{"formula": "hexagonal La2O3", "sg": "P-3m1", "case": "Bi on La's site, net spin 1 μB at charge -1 and 0 μB at charge -2", "xc": "HISS", "remark": "one charge is never the lowest (negative U); the same atoms are lower as another defect; the host also self-traps holes; such values missed their lab check", "vertical emission energy for radiative capture of a hole by the defect in charge state -2 [eV]": 3.05, "E_abs for hole photoemission to the valence band from q = -1 (vertical) [eV]": 5.54}
{"formula": "(001)-oriented SrNbO3/P4mm-KNbO3/SrNbO3 heterostructure with NbO2-terminated electrodes under short-circuit boundary conditions", "case": "17 cation planes thick, ending in KO, cubic perovskite SrNbO3 strained to fit the film, started as one domain, polarity named as it started", "xc": "TASK on r2SCAN+rVV10 geometries", "remark": "not checked against measurements; the film split into two opposed domains, so its polarization and field are only means; sensitive to the k-mesh; carriers spilled into the film in r2SCAN+rVV10, so barriers and fields reflect a pinned band edge, not the interface; rough, as the potential in the film isn't linear", "out-of-plane electric field in the film (negative when opposite to the polarization) [MV/cm]": 0.1}
{"formula": "Nb2N", "sg": "P-31m", "case": "vacancy-assisted Zr migration, on Nb's site, paired with a vacancy of Nb", "xc": "PBEsol on r2SCAN geometries", "remark": "not checked against measurements", "impurity–vacancy binding energy (positive if attractive) [eV]": 0.01}
{"formula": "free-standing rutile (P42/mnm) TiO2(101) slab with 6 cation layers", "case": "2×1 cell, with 1 × (3 O replaced by 2 N) on each face per 50 Å² cell", "xc": "r2SCAN on r2SCAN+rVV10 geometries", "remark": "not checked against measurements", "surface energy σ (mean of both faces, relative to the crystal and free NH3 and H2O at 0 K) [J m⁻²]": 2.3, "substitution energy relative to the bare film per 3 O replaced with 2 N, with NH3 as reactant and H2O as product (negative if favourable) [eV]": 3.230, "absolute electrostatic potential energy difference between the vacuum regions on either side of the slab [eV]": 0.00}
{"formula": "[Bi(C4H5O6)(H2O)7]2+ in water", "case": "square antiprismatic, singlet, ligand bound by 1 carboxyl O, protonated at alcohol O ×2 and carboxyl O; ligand, in any protonation state: L-tartrate", "xc": "ωB97M-V/SMD//B3LYP-D4 with no outer waters", "net atomic charge of bismuth from intrinsic atomic orbitals [e]": 1.83, "IAO group charge of (2R,3R)-tartrate [e]": -0.63, "average IAO charge per water ligand [e]": 0.11, "most positive H atomic charge (IAO) [e]": 0.438}
{"formula": "Ga2O3 in the amorphous state", "case": "O atom (bonded to 3 Ga; 2.57 Å from the defect) at an O vacancy holding two H (charge 0; as two H on metals; the missing O was bonded to 3 Ga; nearest metals Ga at 1.8 Å, Ga at 1.9 Å, Ga at 2.0 Å, Ga at 2.8 Å and Ga at 3.2 Å)", "xc": "LAK on r2SCAN geometries", "remark": "such values missed their lab check; a learned potential made the glass", "oxygen-17 quadrupolar coupling C_Q [MHz]": 3.07}
{"formula": "Ir(111), with a quarter layer of O in fcc hollows (2×2)", "case": "band of the C-H stretch of CH bonded to two C and Ru (the lower in wavenumber of 2 such; one mode per cell) at the reacting site after the step Ru(EtCp)2 → C14H17Ru* + H* (Ru(EtCp)2 dissociates at a C-H bond of an ethyl's CH3), 1.0 nm² cell", "xc": "r2SCAN+rVV10", "remark": "not checked against measurements; the product may have lower forms", "per-cell infrared absorption intensity for light polarized normal to the surface [km/mol]": 1.8}
{"formula": "amorphous multicomponent oxide with In, Ga and Zn cations in a mole ratio of 1:2:1", "case": "O atom (bonded to 1 In, 1 Ga and 1 Zn; to 1 In, 1 Ga and 2 Zn without the defect; 2.11 Å from the defect) at an O vacancy (charge +2; the missing O was bonded to 2 In, 1 Ga and 1 Zn; nearest metals Ga at 2.1 Å, In at 2.3 Å, Zn at 2.6 Å, In at 3.1 Å and Zn at 3.3 Å)", "xc": "HSE06 on r2SCAN geometries", "remark": "such values missed their lab check; a learned potential made the glass", "oxygen-17 quadrupolar coupling C_Q [MHz]": 4.37}
{"formula": "reaction MoCp2Cl2* → MoCp2Cl* + Cl* on Mo(110) precovered with 11.4 O per nm²", "case": "1.75 nm² cell", "xc": "optB88-vdW//rev-vdW-DF2", "remark": "the same calculation in rev-vdW-DF2 missed its lab check on clean surfaces' barriers; the layer has a lower arrangement that the search missed; the barrier may be far too high, as the path may not begin at the reactant's lowest pose; the layer rearranges into a higher form than its reference, and a lower one may exist; no saddle was found on the path", "E_max(proposed path) − E(adsorbed reactant) [eV]": 0.66}
{"formula": "Ru(0001) fully covered with fcc-site H", "case": "C atom (bonded to 2 H, N and C; one of 4 alike) of intact adsorbed SiH2(NEt2)2, coverage 0.63 per nm²", "xc": "r2SCAN ΔSCF on r2SCAN+rVV10 geometries", "remark": "not checked against measurements; at best metastable, as a reacted form is lower", "core-level C 1s binding-energy shift (relative to C bonded to 2 H, N and C in gaseous SiH2(NEt2)2, after adding the adsorbate-free surface's work function) [eV]": -0.70, "initial-state part of the C 1s shift (relative to C bonded to 2 H, N and C in gaseous SiH2(NEt2)2, after adding the adsorbate-free surface's work function) [eV]": 1.18, "final-state (screening) part of the C 1s shift (relative to C bonded to 2 H, N and C in gaseous SiH2(NEt2)2, after adding the adsorbate-free surface's work function) [eV]": -1.88}
{"formula": "amorphous GeSe", "case": "reaction Ge-Se + H2 → Ge-H + H-Se of one molecule with one Ge-Se bond, at one 2.48 Å bond picked for a low transition state, with the attacked Ge bonded to 2 Se and 2 Ge, and the leaving Se to 2 Ge at an angle of 86° to the bond", "xc": "transition-state theory on r2SCAN+rVV10", "remark": "not checked against measurements; a learned potential made the glass; may be several orders of magnitude too high; no tunnelling or back reaction", "log10 rate coefficient (s⁻¹, molecule already at the bond, 25 °C)": -3.0, "base-10 logarithm of the per-bond reaction rate in s⁻¹ under equilibrium with the gas phase (p = 1 bar, T = 25 °C)": -9.5}
{"formula": "m-HfO2", "case": "complex formed by O-site N and the Cu interstitial (N_O–Cu_i), charge -1, spin 1/2, on the O site with 4 Hf at a mean 2.20 Å, about C1 symmetry, nucleus: Hf with 7 O at 2.03 to 2.29 Å, 4.3 Å from the atom with the most spin", "xc": "PBEsol on HSE06 geometries", "remark": "this charge is never the stable one", "∫(ρ↑ − ρ↓) dV over the atom's Voronoi cell [electrons]": 0.020}
{"formula": "clean zincblende ZnS(110)", "case": "etch step HF(g) → F (on 1 Zn) + H (on 1 S), with the surface's Zn-S parted (HF splitting its H-F bond, starting over Zn and S), 1.22 nm² cell", "xc": "transition-state theory on rev-vdW-DF2//r2SCAN+rVV10", "remark": "not checked against measurements", "log10(rate/s⁻¹) per free site, from the gas at 1 Torr and 25 °C": -1.7, "log10(rate/s⁻¹) per free site, from the gas at 1 Torr and 250 °C": 0.2, "log10(rate/s⁻¹) per free site, from the gas at 1 Torr and 600 °C": 1.3, "log10 of the rate constant (s⁻¹) from the adsorbed state at 25 °C": -0.2, "log10 of the rate constant (s⁻¹) from the adsorbed state at 250 °C": 5.3, "log10 of the rate constant (s⁻¹) from the adsorbed state at 600 °C": 8.2}
{"formula": "Zn2SnO4", "sg": "P4_122", "case": "F interstitial (F_i)", "xc": "r²SCAN", "remark": "the spin is unsure; a lower state may be missing; the guest may have taken a host atom's site", "number of unpaired electrons in the +2 charge state": 1, "number of unpaired electrons in the +1 charge state": 0.0, "μ_F in the PAW sphere at defect charge state q = +2 [Bohr magnetons]": 0.00}
{"formula": "hydroxylated (101) surface of α-cristobalite SiO2, 4.9 OH nm⁻², all single silanols", "case": "reaction O-AlMeCl* + OH → O-AlCl(OH)* + Me (ligand's substitution by a radical; following O-H* + AlMe2Cl → O-AlMeCl* + CH4; the grafted Al is bonded to one O and one OH of the surface), 1.63 nm² cell", "xc": "HSE06-D3(BJ)//r2SCAN+rVV10", "remark": "not checked against measurements", "E_rxn (separated products vs. separated reactants) [eV]": -1.81, "E(separated products, best site found) − E(separated reactants) [eV]": -2.01, "reaction energy excluding product desorption (separated reactants to adsorbed products) [eV]": -1.95, "energy needed to release the adsorbed product into the gas phase [eV]": 0.14}
{"formula": "ligand-exchange pathway from NbHF4 + AlH3 to NbH2F3 + AlH2F in the gas phase", "xc": "collision-limit rate theory on PW6B95-D3(BJ)//ωB97X-D3(BJ)", "remark": "not checked against measurements; no saddle was found, and the real rate may be far lower; the pair may be trapped as a complex", "common logarithm of an upper bound on the second-order rate coefficient in cm³ molecule⁻¹ s⁻¹ at 100 °C in the infinite-pressure limit": -9.4, "common logarithm of an upper bound on the second-order rate coefficient in cm³ molecule⁻¹ s⁻¹ at 200 °C in the infinite-pressure limit": -9.3, "common logarithm of an upper bound on the second-order rate coefficient in cm³ molecule⁻¹ s⁻¹ at 300 °C in the infinite-pressure limit": -9.3, "common logarithm of an upper bound on the second-order rate coefficient in cm³ molecule⁻¹ s⁻¹ at 400 °C in the infinite-pressure limit": -9.2}